First-principles data

When the aqueous conversion of [Mo(C6H4O2)(OH)2(H2O)2] (distorted octahedral, triplet, ligand bound by 2 phenolic O) to [MoO(C6H4O2)(H2O)3] (octahedral, singlet, ligand bound by 2 phenolic O) (balanced by liquid water; ligand, in any protonation state: catecholate) is calculated with ωB97M-V/SMD//B3LYP-D4 with no outer waters (remark: not checked against measurements), the standard-state Gibbs free energy change (25 °C) is 10.6 kJ mol⁻¹.
We ran r2SCAN-D4/SMD//B3LYP-D4 with no outer waters on the aqueous conversion of [CeBr(H2O)8]³⁺ (tricapped trigonal prismatic, singlet) to [CeBr(H2O)7]³⁺ (square antiprismatic, singlet) (balanced by liquid water) (remark: not checked against measurements) and found that its standard-state Gibbs free energy change (25 °C) is 3.4 kJ mol⁻¹.
We ran ωB97M-V/SMD//B3LYP-D4 with no outer waters on the aqueous conversion of [In(C3H4N2)2(OH)(H2O)3]²⁺ (octahedral, singlet, ligand bound by 2 ring N, protonated at ring N ×2) to [In(C3H4N2)2(OH)(H2O)4]²⁺ (pentagonal bipyramidal, singlet, ligand bound by 2 ring N, protonated at ring N ×2) (balanced by liquid water; ligand, in any protonation state: imidazole) (remark: not checked against measurements) and found that its standard-state Gibbs free energy change (25 °C) is 23.5 kJ mol⁻¹.
We ran r2SCAN-D4/SMD//B3LYP-D4 with no outer waters on the aqueous conversion of [Hf(C2H2O3)(H2O)6]²⁺ (dodecahedral, singlet, ligand bound by 1 alcohol O and 1 carboxyl O) to [Hf(C2H3O3)(OH)(H2O)5]²⁺ (dodecahedral, singlet, ligand bound by 1 alcohol OH and 1 carboxyl O, protonated at coordinated alcohol O) (balanced by liquid water; ligand, in any protonation state: glycolate) (remark: not checked against measurements) and found that its standard-state Gibbs free energy change (25 °C) is 5.8 kJ mol⁻¹.